r²SCAN predicts that NaSrAs [P-62m] has a crystal density of 3.80 g cm⁻³, an E_hull (compound itself excluded from the hull) of -74 meV/atom and a cohesion energy of 2.98 eV atom⁻¹. r²SCAN gives CdGa2SnAs4 [I-4] a crystal density of 5.48 g cm⁻³, an E_hull (compound itself excluded from the hull) of 19 meV/atom and a cohesion energy of 2.99 eV atom⁻¹. r²SCAN gives ZrFe6Ge4 [R-3m] a crystal density of 7.92 g cm⁻³, an E_hull (compound itself excluded from the hull) of 4 meV/atom, a cohesion energy of 4.69 eV atom⁻¹ and a N(EF) of 0.35 per eV per atom. r2SCAN+U predicts that β-chromium arsenate has a crystal density of 4.70 g cm⁻³ and an E_hull (compound itself excluded from the hull) of 19 meV/atom. r²SCAN predicts that AuTaS2 [P-6m2] has a crystal density of 9.86 g cm⁻³, an E_hull (compound itself excluded from the hull) of 10 meV/atom and a N(EF) of 0.09 per eV per atom. r2SCAN+rVV10 gives BaCa2As2 [P-3m1] a crystal density of 3.75 g cm⁻³, an E_hull (compound itself excluded from the hull) of -34 meV/atom and a cohesion energy of 3.97 eV atom⁻¹. r2SCAN+rVV10 gives CuMnP2Se6 [C2] a crystal density of 4.80 g cm⁻³, an E_hull (compound itself excluded from the hull) of 3 meV/atom, a cohesion energy of 3.40 eV atom⁻¹ and a N(EF) of 0.33 per eV per atom. r2SCAN+rVV10 gives zinc blende ZnS a crystal density of 4.18 g cm⁻³ and a cohesion energy of 3.35 eV atom⁻¹. In the lab, ZnS (F-43m) shows a density of 4.09 g/cm³ (α, cubic, 293 K) and a cohesive energy of 609 kJ/mol, or 3.16 eV per atom (zinc blende). r²SCAN predicts that Zr2IrAl3 [R-3m] has a crystal density of 7.41 g cm⁻³, an E_hull (compound itself excluded from the hull) of 20 meV/atom, a cohesion energy of 5.71 eV atom⁻¹ and a N(EF) of 0.51 per eV per atom. r²SCAN gives Ba3MnN3 [P63/m] a crystal density of 5.31 g cm⁻³, an E_hull (compound itself excluded from the hull) of -37 meV/atom, a cohesion energy of 4.21 eV atom⁻¹ and a N(EF) of 0.33 per eV per atom. r²SCAN gives titanium(III) oxide [Fddd] (non-spin-polarized) a crystal density of 4.53 g cm⁻³, a cohesion energy of 6.68 eV atom⁻¹ and a N(EF) of 0.561 per eV per atom. In experiments on Ti2O3 (R-3c), the cohesive energy is 6.666 eV per atom. In experiments on Ti2O3 (hexagonal, R-3c), the density is 4.6 g/cm³ (theoretical density). r²SCAN gives CaAg2S2 [P-3m1] a crystal density of 5.13 g cm⁻³, an E_hull (compound itself excluded from the hull) of 21 meV/atom and a cohesion energy of 3.78 eV atom⁻¹.